Relaxed structures from a DFT study of a C dangling bond (backed by three C) near the interface of SiO2 on diamond(111)

They can include metastable forms and reference structures, such as a clean host or a free molecule. Learned potentials proposed many of the starting structures, and made any amorphous part.

A reaction's end (C200H5O66Si24, net moment 1 μB), relaxed in r2SCAN:
295
Lattice="10.0686 0 0 1.2586 10.8996 0 0.5318 0.5294 20.6019" pbc="T T T"
C 0.14 0.13 0.697
C 2.669 0.126 0.709
C 5.175 0.111 0.665
C 7.693 0.124 0.692
C 1.394 2.316 0.712
C 3.916 2.311 0.68
C 6.431 2.303 0.685
C 8.967 2.308 0.733
C 2.643 4.503 0.727
C 5.169 4.497 0.696
C 7.699 4.479 0.694
C 8.934 6.643 0.735
C 1.38 6.659 0.683
C 3.901 6.687 0.724
C 6.425 6.677 0.705
C 7.681 8.835 0.708
C 10.202 8.839 0.678
C 2.664 8.855 0.683
C 10.205 4.484 0.751
C 5.171 8.845 0.837
C 2.659 1.581 1.214
C 5.172 1.575 1.173
C 7.692 1.576 1.218
C 10.213 1.58 1.224
C 1.388 3.767 1.249
C 3.914 3.767 1.213
C 6.428 3.761 1.202
C 8.955 3.762 1.247
C 5.166 5.947 1.238
C 7.679 5.932 1.214
C 10.202 5.928 1.244
C 2.644 5.951 1.214
C 1.398 8.12 1.186
C 3.914 8.131 1.224
C 6.422 8.122 1.223
C 8.941 8.112 1.219
C 2.659 10.301 1.23
C 5.178 10.293 1.208
C 7.689 10.296 1.222
C 10.207 10.295 1.192
C 5.171 1.578 2.742
C 1.395 8.12 2.749
C 10.206 10.295 2.748
C 2.657 1.583 2.761
C 7.688 1.577 2.758
C 10.21 1.579 2.765
C 1.397 3.759 2.779
C 3.914 3.761 2.759
C 6.428 3.76 2.755
C 8.943 3.76 2.776
C 2.646 5.945 2.762
C 5.168 5.941 2.771
C 7.682 5.933 2.763
C 10.206 5.941 2.775
C 3.905 8.124 2.776
C 6.433 8.117 2.776
C 8.947 8.119 2.762
C 2.656 10.3 2.765
C 5.176 10.308 2.769
C 7.688 10.299 2.761
C 8.947 0.85 3.269
C 1.398 0.855 3.278
C 3.915 0.858 3.273
C 6.428 0.853 3.269
C 2.656 3.034 3.281
C 5.17 3.032 3.267
C 7.685 3.031 3.277
C 10.205 3.032 3.287
C 1.395 5.215 3.288
C 3.908 5.215 3.275
C 6.426 5.211 3.278
C 8.944 5.213 3.284
C 2.649 7.395 3.278
C 5.168 7.395 3.283
C 7.688 7.39 3.279
C 10.206 7.394 3.276
C 1.395 9.572 3.268
C 3.913 9.577 3.281
C 6.431 9.575 3.28
C 8.948 9.572 3.272
C 1.396 0.854 4.818
C 3.914 0.857 4.819
C 6.427 0.854 4.814
C 8.945 0.85 4.813
C 2.655 3.034 4.823
C 5.169 3.031 4.816
C 7.684 3.031 4.817
C 10.204 3.031 4.823
C 1.396 5.215 4.824
C 3.909 5.213 4.818
C 6.427 5.211 4.818
C 8.944 5.214 4.819
C 2.651 7.394 4.819
C 5.169 7.393 4.821
C 7.689 7.392 4.819
C 10.207 7.395 4.819
C 1.394 9.572 4.812
C 3.913 9.576 4.821
C 6.431 9.575 4.819
C 8.948 9.573 4.816
C 1.395 2.306 5.335
C 3.911 2.308 5.338
C 6.426 2.305 5.332
C 8.943 2.302 5.331
C 2.654 4.488 5.338
C 5.167 4.485 5.33
C 7.684 4.486 5.33
C 10.204 4.487 5.332
C 1.396 6.668 5.337
C 3.909 6.665 5.333
C 6.428 6.667 5.332
C 8.947 6.666 5.332
C 2.651 8.848 5.329
C 5.172 8.848 5.331
C 7.689 8.848 5.33
C 10.207 8.846 5.331
C 3.913 11.03 5.333
C 6.43 11.029 5.332
C 8.945 11.026 5.33
C 11.462 11.026 5.327
C 1.393 2.306 6.876
C 3.909 2.308 6.886
C 6.425 2.304 6.876
C 8.942 2.303 6.872
C 2.654 4.489 6.881
C 5.167 4.485 6.874
C 7.685 4.487 6.865
C 10.204 4.487 6.868
C 1.396 6.667 6.879
C 3.911 6.665 6.875
C 6.431 6.668 6.872
C 8.947 6.665 6.87
C 2.652 8.847 6.869
C 5.173 8.848 6.868
C 7.69 8.849 6.87
C 10.208 8.845 6.874
C 3.911 11.029 6.874
C 6.428 11.028 6.873
C 8.944 11.025 6.876
C 11.462 11.025 6.868
C 2.647 1.581 7.399
C 5.167 1.58 7.395
C 7.681 1.576 7.395
C 10.202 1.577 7.386
C 1.394 3.762 7.384
C 3.908 3.763 7.403
C 6.426 3.76 7.381
C 8.943 3.757 7.374
C 2.652 5.942 7.401
C 5.173 5.937 7.386
C 7.684 5.941 7.383
C 10.208 5.94 7.385
C 1.4 8.118 7.397
C 3.91 8.12 7.375
C 6.437 8.126 7.384
C 8.948 8.118 7.379
C 2.649 10.302 7.381
C 5.172 10.302 7.382
C 7.684 10.302 7.392
C 10.205 10.298 7.386
C 5.161 1.581 8.942
C 10.198 1.578 8.928
C 1.39 3.761 8.918
C 6.428 3.761 8.915
C 8.943 3.766 8.901
C 5.179 5.941 8.929
C 7.694 5.935 8.925
C 10.2 5.935 8.925
C 3.915 8.132 8.902
C 6.44 8.126 8.928
C 8.949 8.116 8.912
C 2.657 10.295 8.918
C 5.161 10.297 8.916
C 7.684 10.301 8.943
C 10.203 10.296 8.927
C 2.643 1.581 8.954
C 7.681 1.578 8.95
C 3.907 3.763 8.96
C 2.651 5.943 8.959
C 1.402 8.115 8.955
C 3.891 0.849 9.445
C 8.936 0.852 9.448
C 7.698 3.036 9.43
C 10.186 3.034 9.417
C 6.441 5.216 9.449
C 8.946 5.209 9.41
C 5.186 7.413 9.399
C 7.693 7.383 9.444
C 10.21 7.38 9.445
C 1.401 9.565 9.445
C 3.911 9.573 9.406
C 8.945 9.573 9.435
C 1.388 0.845 9.457
C 6.42 0.855 9.473
C 2.643 3.035 9.471
C 5.163 3.033 9.451
C 1.382 5.216 9.457
C 3.915 5.218 9.464
C 2.669 7.404 9.468
C 6.418 9.575 9.457
H 8.945 5.199 10.495
H 3.911 9.567 10.491
O 3.828 0.826 10.85
O 7.748 3.057 10.833
O 10.13 3.05 10.816
O 5.233 7.476 10.779
O 8.947 9.578 10.846
O 1.397 0.811 10.886
O 8.915 0.848 10.853
O 6.403 0.857 10.901
O 2.627 3.04 10.892
O 5.159 3.027 10.865
O 1.326 5.223 10.883
O 3.935 5.234 10.889
O 6.488 5.213 10.883
O 7.712 7.338 10.863
O 10.213 7.334 10.858
O 2.719 7.459 10.901
O 1.437 9.537 10.86
O 6.371 9.573 10.888
Si 1.32 3.739 11.523
Si 6.462 3.716 11.507
Si 4.032 6.727 11.499
Si 8.968 8.114 11.504
Si 11.419 11.001 11.528
Si 6.357 11.049 11.555
O 4.459 6.816 13.027
O 6.539 3.578 13.089
O 1.058 3.651 13.088
O 9.023 8.266 13.086
O 11.309 10.935 13.113
O 6.19 11.089 13.155
O 7.174 6.78 14.089
Si 5.549 6.561 14.197
Si 5.825 3.614 14.54
Si 8.48 7.702 14.491
Si 0.802 3.331 14.643
Si 4.875 0.773 14.68
O 4.748 2.404 14.663
O 5.15 5.066 14.68
Si 11.472 11.149 14.703
O 0.713 1.747 14.933
O 9.477 3.935 15.211
O 9.745 6.932 15.183
O 6.32 0.543 15.333
O 2.083 4.024 15.339
O 5.136 7.627 15.307
O 2.524 10.141 15.268
O 8.165 8.93 15.514
O 10.09 10.834 15.481
O 4.992 10.929 15.572
O 6.949 3.597 15.688
Si 8.614 10.423 16.004
Si 8.32 4.126 16.331
Si 3.72 10.249 16.346
O 3.182 6.246 16.474
Si 2.349 4.881 16.673
Si 9.838 6.46 16.742
Si 4.375 7.312 16.68
O 8.399 5.677 16.878
O 3.859 8.789 17.047
O 10.948 5.354 17.171
O 10.26 7.757 17.648
O 8.475 10.612 17.608
O 3.272 11.135 17.631
O 8.467 3.252 17.676
O 3.095 3.841 17.668
O 5.476 6.653 17.672
H 6.18 9.435 17.898
H 5.909 9.593 18.571
Si 8.292 3.494 19.243
Si 3.18 3.617 19.248
Si 10.632 7.862 19.222
Si 8.265 10.771 19.192
Si 3.212 10.892 19.219
Si 5.664 6.542 19.252
O 5.694 0.582 19.839
O 10.718 9.353 19.844
O 0.67 0.673 19.894
O 3.249 0.651 19.905
O 8.237 0.653 19.88
O 6.969 2.823 19.873
O 9.567 2.846 19.944
O 1.899 2.886 19.894
O 4.453 2.855 19.862
O 5.694 5.049 19.869
O 8.282 4.995 19.866
O 3.128 5.072 19.925
O 1.87 7.138 19.851
O 9.434 7.102 19.947
O 4.416 7.281 19.928
O 6.943 7.262 19.892
O 8.19 9.326 19.901
O 3.247 9.397 19.858
H 10.737 5.01 20.269

A reaction's end (C200H5O66Si24, net moment 1 μB), relaxed in r2SCAN:
295
Lattice="10.0686 0 0 1.2586 10.8996 0 0.5318 0.5294 20.6019" pbc="T T T"
C 0.138 0.13 0.699
C 2.667 0.126 0.715
C 5.17 0.111 0.669
C 7.69 0.124 0.692
C 1.392 2.316 0.712
C 3.914 2.311 0.681
C 6.429 2.303 0.685
C 8.965 2.307 0.734
C 2.641 4.503 0.727
C 5.168 4.495 0.698
C 7.697 4.478 0.695
C 8.932 6.642 0.735
C 1.378 6.658 0.683
C 3.899 6.686 0.726
C 6.424 6.676 0.71
C 5.168 8.845 0.736
C 7.677 8.833 0.71
C 10.199 8.839 0.678
C 2.661 8.853 0.687
C 10.203 4.483 0.751
C 2.657 1.581 1.214
C 5.17 1.575 1.173
C 7.69 1.575 1.218
C 10.211 1.58 1.225
C 1.386 3.766 1.249
C 3.912 3.766 1.214
C 6.426 3.76 1.202
C 8.953 3.762 1.248
C 2.641 5.95 1.213
C 5.165 5.946 1.239
C 7.677 5.931 1.215
C 10.2 5.928 1.244
C 1.395 8.119 1.186
C 3.911 8.13 1.231
C 6.42 8.122 1.231
C 8.939 8.112 1.218
C 2.655 10.301 1.232
C 5.175 10.294 1.219
C 7.686 10.295 1.221
C 10.204 10.295 1.192
C 5.169 1.578 2.742
C 1.393 8.119 2.748
C 10.204 10.294 2.748
C 2.655 1.582 2.761
C 7.686 1.576 2.759
C 10.209 1.578 2.765
C 1.395 3.759 2.779
C 3.912 3.761 2.759
C 6.426 3.759 2.755
C 8.941 3.759 2.776
C 2.644 5.945 2.762
C 5.166 5.941 2.771
C 7.68 5.933 2.763
C 10.204 5.941 2.774
C 3.905 8.124 2.768
C 6.429 8.118 2.768
C 8.944 8.118 2.761
C 2.654 10.3 2.766
C 5.174 10.304 2.762
C 7.686 10.299 2.761
C 8.945 0.849 3.27
C 1.396 0.854 3.278
C 3.913 0.856 3.272
C 6.426 0.853 3.269
C 2.654 3.034 3.282
C 5.168 3.031 3.267
C 7.683 3.031 3.277
C 10.203 3.031 3.287
C 1.393 5.215 3.287
C 3.906 5.214 3.275
C 6.424 5.21 3.278
C 8.942 5.212 3.284
C 2.648 7.396 3.276
C 5.166 7.395 3.281
C 7.684 7.39 3.277
C 10.204 7.394 3.276
C 1.392 9.571 3.268
C 3.912 9.576 3.28
C 6.428 9.574 3.278
C 8.946 9.572 3.272
C 8.944 0.85 4.813
C 1.395 0.854 4.818
C 3.912 0.856 4.818
C 6.426 0.853 4.814
C 2.654 3.033 4.823
C 5.168 3.03 4.816
C 7.682 3.03 4.818
C 10.202 3.031 4.823
C 1.394 5.214 4.824
C 3.907 5.213 4.817
C 6.425 5.211 4.818
C 8.943 5.213 4.819
C 2.649 7.394 4.817
C 5.167 7.393 4.819
C 7.687 7.392 4.817
C 10.205 7.395 4.818
C 1.392 9.572 4.812
C 3.911 9.576 4.819
C 6.429 9.575 4.817
C 8.946 9.573 4.816
C 1.393 2.305 5.335
C 3.909 2.307 5.337
C 6.425 2.304 5.332
C 8.941 2.302 5.331
C 2.652 4.488 5.337
C 5.165 4.484 5.33
C 7.683 4.486 5.33
C 10.203 4.487 5.332
C 1.395 6.668 5.336
C 3.908 6.665 5.332
C 6.426 6.667 5.33
C 8.945 6.666 5.331
C 2.65 8.847 5.329
C 5.17 8.847 5.33
C 7.687 8.848 5.329
C 10.206 8.846 5.331
C 3.911 11.029 5.332
C 6.428 11.028 5.331
C 8.943 11.025 5.33
C 11.46 11.025 5.327
C 1.392 2.305 6.876
C 3.907 2.308 6.885
C 6.424 2.304 6.876
C 8.94 2.302 6.872
C 2.652 4.488 6.881
C 5.166 4.485 6.873
C 7.684 4.486 6.865
C 10.202 4.487 6.868
C 1.395 6.667 6.878
C 3.909 6.665 6.874
C 6.429 6.668 6.87
C 8.946 6.665 6.869
C 2.651 8.847 6.868
C 5.171 8.848 6.867
C 7.689 8.849 6.869
C 10.207 8.845 6.874
C 3.909 11.028 6.873
C 6.427 11.028 6.873
C 8.942 11.025 6.876
C 11.46 11.025 6.868
C 2.646 1.581 7.399
C 5.165 1.58 7.395
C 7.681 1.575 7.396
C 10.2 1.576 7.386
C 1.393 3.761 7.384
C 3.907 3.762 7.402
C 6.425 3.76 7.38
C 8.941 3.757 7.374
C 2.651 5.942 7.4
C 5.171 5.937 7.385
C 7.683 5.94 7.382
C 10.207 5.94 7.385
C 1.398 8.118 7.396
C 3.908 8.119 7.375
C 6.435 8.126 7.383
C 8.947 8.118 7.379
C 2.648 10.301 7.382
C 5.171 10.301 7.381
C 7.683 10.301 7.391
C 10.203 10.298 7.386
C 5.16 1.58 8.941
C 10.197 1.578 8.93
C 1.388 3.761 8.918
C 6.427 3.76 8.914
C 8.941 3.765 8.902
C 5.178 5.941 8.928
C 7.693 5.935 8.923
C 10.199 5.935 8.924
C 3.914 8.131 8.902
C 6.438 8.126 8.927
C 8.948 8.115 8.911
C 2.656 10.294 8.919
C 5.159 10.296 8.916
C 7.682 10.301 8.943
C 10.202 10.296 8.928
C 2.642 1.58 8.954
C 7.681 1.577 8.952
C 3.906 3.762 8.959
C 2.649 5.942 8.958
C 1.401 8.115 8.955
C 3.89 0.849 9.445
C 7.697 3.036 9.43
C 10.185 3.034 9.418
C 6.439 5.216 9.447
C 8.945 5.209 9.41
C 5.185 7.413 9.399
C 7.691 7.382 9.443
C 10.209 7.38 9.445
C 1.4 9.564 9.447
C 3.91 9.572 9.406
C 8.944 9.573 9.434
C 1.387 0.845 9.458
C 6.419 0.854 9.473
C 8.935 0.852 9.451
C 2.642 3.035 9.47
C 5.162 3.033 9.45
C 1.381 5.215 9.457
C 3.914 5.218 9.462
C 2.668 7.403 9.468
C 6.417 9.575 9.457
H 8.943 5.2 10.495
H 3.91 9.566 10.491
O 3.828 0.826 10.849
O 7.747 3.058 10.834
O 10.129 3.05 10.818
O 5.232 7.476 10.779
O 8.946 9.577 10.846
O 1.397 0.811 10.887
O 8.916 0.847 10.857
O 6.402 0.856 10.901
O 2.627 3.039 10.891
O 5.159 3.028 10.866
O 1.325 5.222 10.883
O 3.934 5.233 10.887
O 6.487 5.215 10.88
O 7.71 7.337 10.863
O 10.213 7.333 10.858
O 2.718 7.457 10.902
O 1.437 9.537 10.863
O 6.37 9.572 10.888
Si 1.321 3.737 11.523
Si 6.46 3.72 11.505
Si 4.032 6.725 11.498
Si 8.968 8.113 11.502
Si 11.421 11 11.532
Si 6.357 11.049 11.554
O 4.461 6.804 13.026
O 1.067 3.644 13.09
O 6.537 3.596 13.088
O 9.024 8.263 13.085
O 11.322 10.933 13.121
O 6.19 11.091 13.154
O 7.173 6.782 14.094
Si 5.548 6.561 14.199
Si 5.832 3.622 14.543
Si 8.482 7.703 14.49
Si 0.819 3.331 14.649
Si 4.892 0.78 14.677
O 4.758 2.409 14.663
O 5.153 5.071 14.7
Si 11.492 11.145 14.713
O 0.736 1.744 14.942
O 9.492 3.928 15.218
O 9.747 6.932 15.183
O 6.346 0.55 15.312
O 2.095 4.043 15.338
O 5.128 7.635 15.3
O 2.549 10.136 15.28
O 8.172 8.934 15.51
O 10.111 10.828 15.498
O 5.014 10.947 15.583
O 6.962 3.596 15.683
Si 8.624 10.424 16.001
Si 8.33 4.123 16.331
Si 3.747 10.264 16.356
O 3.185 6.272 16.497
Si 2.358 4.897 16.677
Si 9.841 6.462 16.742
Si 4.395 7.324 16.688
O 8.405 5.674 16.878
O 3.932 8.817 17.08
O 10.954 5.36 17.172
O 10.259 7.761 17.647
O 8.456 10.612 17.604
O 3.274 11.147 17.635
O 8.468 3.249 17.677
O 3.101 3.851 17.668
O 5.496 6.653 17.671
H 6.046 9.577 18.248
Si 8.291 3.493 19.244
Si 3.179 3.619 19.247
Si 10.631 7.862 19.223
Si 8.261 10.772 19.19
Si 3.209 10.895 19.222
Si 5.666 6.534 19.253
O 5.69 0.583 19.838
O 1.869 7.139 19.85
O 10.713 9.353 19.843
O 0.666 0.674 19.895
O 3.246 0.651 19.909
O 8.234 0.652 19.878
O 6.968 2.822 19.872
O 9.566 2.846 19.945
O 1.897 2.887 19.893
O 4.45 2.855 19.862
O 5.693 5.043 19.87
O 8.28 4.994 19.866
O 3.127 5.073 19.926
O 9.432 7.101 19.946
O 4.418 7.278 19.927
O 6.942 7.258 19.895
O 8.183 9.326 19.898
O 3.242 9.399 19.86
H 10.735 5.009 20.269
H 5.699 9.372 20.251

A reaction's end (C200H3O66Si24, net moment 1 μB), relaxed in r2SCAN:
293
Lattice="10.0686 0 0 1.2586 10.8996 0 0.5318 0.5294 20.6019" pbc="T T T"
C 0.136 0.129 0.695
C 2.665 0.125 0.709
C 5.168 0.109 0.661
C 7.687 0.123 0.686
C 1.391 2.315 0.709
C 3.912 2.31 0.678
C 6.427 2.302 0.682
C 8.963 2.306 0.731
C 2.64 4.503 0.726
C 5.166 4.495 0.694
C 7.695 4.478 0.692
C 10.202 4.483 0.75
C 8.931 6.642 0.732
C 1.377 6.658 0.681
C 3.899 6.686 0.72
C 6.422 6.676 0.705
C 7.675 8.834 0.703
C 10.198 8.839 0.676
C 2.66 8.854 0.681
C 5.166 8.844 0.835
C 2.656 1.58 1.212
C 5.168 1.573 1.17
C 7.688 1.574 1.215
C 10.209 1.579 1.222
C 1.385 3.766 1.247
C 3.911 3.766 1.211
C 6.424 3.76 1.2
C 8.952 3.761 1.246
C 5.163 5.946 1.236
C 7.676 5.931 1.213
C 10.199 5.927 1.242
C 2.641 5.95 1.211
C 1.394 8.119 1.183
C 3.91 8.13 1.22
C 6.418 8.121 1.222
C 8.936 8.112 1.215
C 2.654 10.3 1.229
C 5.173 10.292 1.207
C 7.684 10.294 1.217
C 10.202 10.295 1.188
C 5.168 1.577 2.739
C 1.392 8.119 2.747
C 10.202 10.294 2.745
C 2.654 1.582 2.759
C 7.684 1.575 2.756
C 10.207 1.578 2.763
C 1.393 3.758 2.777
C 3.91 3.76 2.757
C 6.425 3.758 2.753
C 8.94 3.759 2.774
C 2.643 5.945 2.76
C 5.165 5.94 2.769
C 7.679 5.932 2.761
C 10.203 5.941 2.773
C 3.901 8.123 2.774
C 6.43 8.116 2.774
C 8.943 8.118 2.759
C 2.652 10.3 2.764
C 5.173 10.307 2.768
C 7.684 10.298 2.758
C 8.944 0.849 3.267
C 1.394 0.854 3.276
C 3.912 0.857 3.272
C 6.425 0.852 3.267
C 2.653 3.034 3.28
C 5.167 3.03 3.265
C 7.682 3.03 3.275
C 10.202 3.031 3.285
C 1.391 5.214 3.286
C 3.905 5.214 3.274
C 6.423 5.21 3.276
C 8.941 5.212 3.282
C 2.645 7.394 3.276
C 5.165 7.394 3.281
C 7.685 7.389 3.277
C 10.203 7.394 3.274
C 1.391 9.571 3.266
C 3.91 9.576 3.279
C 6.428 9.574 3.278
C 8.944 9.571 3.269
C 8.942 0.849 4.811
C 1.393 0.853 4.816
C 3.911 0.857 4.818
C 6.424 0.853 4.812
C 2.652 3.033 4.822
C 5.166 3.03 4.814
C 7.681 3.03 4.816
C 10.201 3.03 4.821
C 1.393 5.214 4.822
C 3.906 5.212 4.816
C 6.424 5.211 4.816
C 8.941 5.213 4.818
C 2.647 7.393 4.818
C 5.166 7.393 4.819
C 7.686 7.391 4.817
C 10.204 7.394 4.817
C 1.391 9.572 4.811
C 3.91 9.576 4.819
C 6.428 9.575 4.817
C 8.945 9.573 4.814
C 1.392 2.305 5.334
C 3.908 2.307 5.337
C 6.424 2.304 5.33
C 8.94 2.301 5.329
C 2.651 4.487 5.336
C 5.164 4.484 5.329
C 7.682 4.485 5.328
C 10.202 4.486 5.331
C 1.393 6.668 5.335
C 3.906 6.664 5.331
C 6.425 6.666 5.33
C 8.944 6.665 5.33
C 2.648 8.847 5.328
C 5.169 8.847 5.329
C 7.686 8.848 5.328
C 10.204 8.846 5.33
C 3.909 11.029 5.331
C 6.427 11.028 5.33
C 8.942 11.025 5.328
C 11.459 11.025 5.326
C 1.391 2.305 6.875
C 3.906 2.308 6.884
C 6.423 2.303 6.875
C 8.939 2.301 6.871
C 2.651 4.488 6.88
C 5.165 4.485 6.872
C 7.683 4.486 6.864
C 10.201 4.486 6.866
C 1.394 6.667 6.877
C 3.908 6.664 6.873
C 6.428 6.667 6.869
C 8.945 6.665 6.868
C 2.649 8.847 6.867
C 5.17 8.848 6.867
C 7.687 8.848 6.868
C 10.206 8.845 6.873
C 3.908 11.028 6.873
C 6.426 11.028 6.872
C 8.941 11.025 6.875
C 11.459 11.025 6.867
C 2.644 1.581 7.398
C 5.164 1.579 7.394
C 7.679 1.575 7.395
C 10.199 1.576 7.386
C 1.391 3.761 7.383
C 3.905 3.762 7.401
C 6.424 3.759 7.379
C 8.94 3.757 7.372
C 2.649 5.941 7.399
C 5.17 5.936 7.384
C 7.682 5.94 7.381
C 10.206 5.939 7.384
C 1.397 8.117 7.396
C 3.907 8.119 7.374
C 6.434 8.126 7.382
C 8.946 8.118 7.378
C 2.646 10.301 7.381
C 5.169 10.301 7.38
C 7.682 10.301 7.39
C 10.202 10.297 7.386
C 5.159 1.58 8.94
C 10.196 1.577 8.93
C 1.387 3.761 8.917
C 6.426 3.76 8.913
C 8.94 3.765 8.901
C 5.177 5.941 8.927
C 7.692 5.935 8.922
C 10.198 5.934 8.923
C 3.912 8.131 8.901
C 6.437 8.126 8.926
C 8.947 8.115 8.91
C 2.655 10.294 8.918
C 5.158 10.296 8.915
C 7.681 10.3 8.941
C 10.201 10.296 8.928
C 2.64 1.58 8.953
C 7.68 1.577 8.951
C 3.905 3.762 8.958
C 2.648 5.942 8.957
C 1.4 8.114 8.954
C 3.889 0.849 9.443
C 5.162 3.033 9.449
C 7.696 3.036 9.429
C 10.184 3.034 9.418
C 6.438 5.216 9.445
C 8.943 5.209 9.408
C 5.184 7.412 9.397
C 7.69 7.382 9.442
C 10.208 7.379 9.443
C 1.399 9.564 9.447
C 3.909 9.572 9.405
C 8.942 9.572 9.433
C 1.386 0.844 9.458
C 6.418 0.854 9.471
C 8.935 0.851 9.451
C 2.641 3.034 9.469
C 1.38 5.215 9.457
C 3.913 5.218 9.461
C 2.667 7.403 9.467
C 6.416 9.575 9.456
H 8.942 5.199 10.493
H 3.91 9.566 10.49
O 3.827 0.826 10.848
O 7.746 3.058 10.832
O 10.129 3.05 10.817
O 5.23 7.476 10.777
O 8.945 9.577 10.844
O 1.396 0.811 10.887
O 8.915 0.846 10.858
O 6.401 0.856 10.9
O 2.627 3.039 10.889
O 5.158 3.028 10.864
O 1.325 5.221 10.883
O 3.933 5.233 10.886
O 6.486 5.215 10.878
O 7.709 7.337 10.861
O 10.212 7.332 10.856
O 2.717 7.457 10.9
O 1.435 9.537 10.863
O 6.369 9.572 10.886
Si 1.321 3.736 11.523
Si 6.46 3.721 11.503
Si 4.03 6.725 11.497
Si 8.967 8.112 11.501
Si 11.42 10.999 11.535
Si 6.356 11.049 11.552
O 4.46 6.805 13.024
O 1.071 3.64 13.091
O 6.539 3.599 13.086
O 9.025 8.264 13.082
O 11.325 10.933 13.126
O 6.189 11.094 13.152
O 7.173 6.783 14.09
Si 5.548 6.564 14.196
Si 5.835 3.626 14.541
Si 8.482 7.704 14.487
Si 4.901 0.785 14.674
O 4.764 2.413 14.661
Si 0.827 3.331 14.651
O 5.154 5.074 14.698
Si 11.5 11.143 14.718
O 0.745 1.744 14.945
O 9.499 3.927 15.219
O 9.747 6.934 15.18
O 6.361 0.555 15.296
O 2.101 4.052 15.336
O 5.129 7.639 15.295
O 2.562 10.135 15.282
O 8.172 8.936 15.504
O 10.121 10.822 15.51
O 5.027 10.957 15.587
O 6.966 3.601 15.68
Si 8.626 10.424 15.999
Si 8.335 4.124 16.33
Si 3.76 10.271 16.358
O 3.191 6.287 16.504
Si 2.366 4.908 16.675
Si 9.843 6.465 16.739
Si 4.409 7.335 16.691
O 8.41 5.674 16.877
O 3.978 8.835 17.092
O 10.96 5.367 17.169
O 10.258 7.765 17.645
O 8.425 10.604 17.6
O 3.274 11.153 17.633
O 8.468 3.248 17.676
O 3.105 3.858 17.666
O 5.509 6.656 17.668
Si 8.289 3.492 19.242
Si 3.178 3.621 19.245
Si 10.629 7.863 19.221
Si 8.252 10.769 19.188
Si 3.211 10.894 19.219
Si 5.668 6.541 19.252
O 5.682 0.578 19.833
O 1.868 7.139 19.848
O 10.712 9.353 19.842
O 8.229 0.65 19.872
O 0.666 0.673 19.892
O 3.245 0.654 19.906
O 6.966 2.822 19.87
O 9.564 2.845 19.943
O 1.897 2.888 19.89
O 4.449 2.856 19.86
O 5.692 5.047 19.868
O 8.279 4.993 19.865
O 3.126 5.074 19.925
O 9.432 7.1 19.944
O 4.417 7.279 19.922
O 6.944 7.261 19.894
O 8.18 9.324 19.894
O 3.241 9.398 19.856
H 10.733 5.009 20.267
